Compound	Symmetry	Case	Theory	Remark	Result
W2ReS6	Cm	freestanding sheet, 2 layers	r²SCAN+D3(BJ)	-	energy of cleavage 0.5 J m⁻²
Pd2AuAg2In2	C2/m	(100) surface, 4.6 Å film	HSE06	doubtful	D(E) averaged from about 0.2 eV below to about 0.2 eV above E_F 0.302 states/eV per atom
GdCuIn(10-10) surface	P-62m	19.2 Å film	GGA-PBEsol	-	mean nearest-neighbour distance 2.799 Å; film thickness measured between the outermost atomic centers 17.77 Å; smallest interatomic separation 2.704 Å
Ta2NbW3	Cmmm	neutral W-on-Ta antisite (W_Ta) (site 2 of 3), 36-atom cell	HSE06	-	D(E) averaged from about 0.4 eV below to about 0.4 eV above E_F 0.599 states/eV per atom
Ba2GeO2S2	P21/m	-	N12	doubtful: it includes the strain energy of another functional's geometry	E_f -1.9 eV/atom
ordered In0.5Al1.5NP	P3m1	Ga-on-Al substitution (Ga_Al) (site 2 of 3), 1 in 12	TM	-	D(E) averaged from about 0.4 eV below to about 0.4 eV above E_F 0.114 states/eV per atom
Mo7CrN8	P3m1	In-on-Mo substitution (In_Mo) (site 3 of 3), 1 in 14	TM	doubtful: it includes the strain energy of another functional's geometry	substitutional energy 3.8 eV
A15 Cr3Rh	-	-	LDA	-	D(E) averaged from about 0.4 eV below to about 0.4 eV above E_F 1.422 states/eV per atom
Na2LiAu3	P6_3/mmc	K-on-Na substitution (K_Na), 1 in 12	GAM	-	substitutional energy 0.3 eV
Pt5Ni4(0 0 1) surface	C2/m	7.6 Å film	r²SCAN	-	net spin moment 0.6 μ_B/atom
Ta2W3Mo2	C2/m	Ti substituting for Ta, 1 in 8	r²SCAN	-	substitutional energy 0.2 eV
Ti8ZnSb2(0 0 1) surface	C2/m	19.1 Å film	HISS	-	computed E_g 0.0 eV